Calculated properties

crystal  space group  case  method  remark  result
pristine monoclinic HfO2(-111)  -  C atom (in C2H6N; bonded to 3 H and N; one of 2 alike) of the adsorbed product of the step Zr(NMe2)4 → Zr(NMe2)3* + NMe2*, adsorption density 0.76 nm⁻²  HSE06 ΔSCF on r2SCAN+rVV10 geometries  not checked against measurements; the product may have lower forms  core-level C 1s binding-energy shift (relative to C bonded to 3 H and N in gaseous Zr(NMe2)4, a mean over 8 such atoms) -1.04 eV
diamond (carbon)  -  gold at a substitutional site (Au_C), total magnetization (μB): 2 for q = +1, 3 for q = 0  r²SCAN  the spin is unsure; such values missed their lab check  relaxation energy (charge +1, from the geometry of charge 0) 0.15 eV; Huang Rhys factor (charge +1, from the geometry of charge 0) 4.2; effective phonon energy (charge +1, along the +1/0 configuration coordinate) 35 meV; relaxation energy (charge 0, from the geometry of charge +1) 0.15 eV; Huang Rhys factor (charge 0, from the geometry of charge +1) 4.4; effective phonon energy (charge 0, along the +1/0 configuration coordinate) 34 meV
wurtzite aluminum nitride  P6_3mc, #186  vanadium incorporated on the aluminum sublattice, charge -1, spin 3/2, about C1 symmetry, nucleus: V with 4 N at 2.06 to 2.11 Å, part of the defect and with the most spin  HSE06  transition-metal guests' couplings missed their lab check; the orbital term is left out, and may be large  isotropic ⁵¹V hyperfine coupling a -87.8 MHz; axial ⁵¹V hyperfine coupling b (A∥ = a + 2b) 10.4 MHz
cod adsorbed on Al/Cu-terminated η2-CuAl(001) (axes b < c < a)  -  cod: 1,5-cyclooctadiene  optB88-vdW//rev-vdW-DF2  the same calculation in rev-vdW-DF2 missed its lab check on binding energies  harmonic free energy of adsorption at 10 Pa (200 °C) -0.19 eV; harmonic free energy of adsorption at 10 Pa (300 °C) 0.10 eV; harmonic free energy of adsorption at 10 Pa (400 °C) 0.38 eV
planar-constrained hexagonal h-AlN with 8.33% of the cations replaced by Mg and 8.33% by Zr  -  pinned to the wurtzite polymorph's (0001) surface mesh, biaxial in-plane strain of -1%, cation disorder from a single Al40Mg4Zr4N48 SQS  r2SCAN+rVV10  -  effective coordination number of Al 3.4; mean bond length of Al 1.813 Å; effective coordination number of Mg 3.9; mean bond length of Mg 1.965 Å; effective coordination number of Zr 4.0; mean bond length of Zr 2.008 Å
ruthenium aluminide  Pm-3m, #221  potassium diffusion by exchange with a vacancy, at an Al lattice site with a paired Al vacancy, rich limits bounded by the pure elements or by spontaneously forming vacancies, no competing compounds included  r²SCAN  this method missed its lab check; a structure wasn't relaxed in its final electronic state; a lower path may be missing; the vacancy wasn't relaxed in its final electronic state; diffusion in real samples may be far faster  activation energy of diffusion with equilibrium vacancies (Ru-rich) 4.15 eV; activation energy of diffusion with equilibrium vacancies (Al-rich) 5.57 eV
the product complex of the gas-phase protolysis WOCl3F + HCl → WOCl4 + HF  -  singlet  ωB97X-D3(BJ)  -  H-F distance (bond that the reaction forms) 0.94 Å; H-F Mayer bond order (bond that the reaction forms) 0.91
cubic gallium antimonide  -  yttrium incorporated on the gallium sublattice (Y_Ga), 1×10²⁰ cm⁻³ neutral defects, yttrium relaxed off-site into a vacancy–interstitial-like configuration  r2SCAN + T-matrix and Boltzmann transport  this method missed its lab check  reduction of the lattice thermal conductivity at 300 K 70 %; added thermal resistivity at 300 K 65 m K/kW